r2SCAN gives zinc germanium arsenide (space group No. 160) a density of states N(E) averaged over approximately E_F ± 0.2 eV of 0.138 states/eV per atom.